{"formula": "N-decorated V_O near the interface of La-doped HfO₂/SiO₂ on Si(001)", "case": "0.2 Angstrom into the amorphous HfO₂ layer from interface 2, the first SiO₂–HfO₂ interface", "xc": "DFT-r2SCAN", "remark": "one site in one model; not checked against measurements", "binding energy (positive if bound) relative to a free N atom (charge +1 before and after) [eV]": 2.76}
{"formula": "As vacancy–N complex in the interface region of Al₂O₃ on the Ga-terminated (001) surface of GaAs", "case": "interface 1 (cation-terminated upper (001) face of GaAs under Al₂O₃), 1.7 Å into GaAs", "xc": "DFT-HSE06", "remark": "one site in one model; the defect moves or rebonds away from this site; not checked against measurements", "binding energy (positive if bound) relative to a free N atom (Fermi level at the CBM of GaAs) [eV]": 5.10}
{"formula": "V_O with added N near the a-Al₂O₃/a-InGaZnO₄ interface", "case": "at a depth of 0.2 Å in amorphous InGaZnO₄ from interface 1", "xc": "DFT-HSE06", "remark": "one site in one model; a lower structure may be missing; the defect moves or rebonds away from this site; includes a wider rearrangement of the stack; its depth differs with its charge; not checked against measurements", "binding energy (positive if bound) relative to a free N atom (Fermi level at the VBM of amorphous InGaZnO4) [eV]": 9.63, "binding energy (positive if bound) relative to a free N atom (Fermi level at mid-gap of amorphous InGaZnO4) [eV]": 5.70}
{"formula": "V_O with added N near the a-HfO₂/a-In₂O₃ interface", "case": "at a depth of 0.0 Å in amorphous HfO₂ from interface 1", "xc": "HISS", "remark": "one site in one model; a lower state of another sort isn't counted; a lower structure may be missing; the defect moves or rebonds away from this site; includes a wider rearrangement of the stack; its depth differs with its charge; not checked against measurements", "binding energy (positive if bound) relative to a free N atom (Fermi level at the VBM of amorphous In2O3) [eV]": 8.31}
{"formula": "an O vacancy with added N near the interface of amorphous HfO2 on amorphous SiO2", "case": "1.2 Å into the amorphous HfO2 from interface 1", "xc": "HISS", "remark": "one site in one model; a nearby site is lower; a lower state of another sort isn't counted; a lower structure may be missing; not checked against measurements", "binding energy (positive if bound) relative to a free N atom (Fermi level at mid-gap of amorphous HfO2) [eV]": 4.09}
{"formula": "V_O with added N near the a-SiO₂/a-InGaZnO₄ interface", "case": "at a depth of 2.2 Å in amorphous InGaZnO₄ from interface 2", "xc": "DFT-HSE06", "remark": "one site in one model; the defect moves or rebonds away from this site; an unsure charge correction; a lower structure may be missing; not checked against measurements", "binding energy (positive if bound) relative to a free N atom (Fermi level at the CBM of amorphous InGaZnO4) [eV]": 4.49}
{"formula": "V_O–N complex near the interface of SiO₂ with Si(001), model 3", "case": "at a depth of 1.8 Å in amorphous SiO₂ from interface 1", "xc": "HISS", "remark": "one site in one model; includes a wider rearrangement of the stack; the defect moves or rebonds away from this site; its depth differs with its charge; not checked against measurements", "binding energy (positive if bound) relative to a free N atom (charge 0 before and after) [eV]": 6.61, "binding energy (positive if bound) relative to a free N atom (Fermi level at mid-gap of Si) [eV]": 6.61, "binding energy (positive if bound) relative to a free N atom (Fermi level at the CBM of Si) [eV]": 6.61}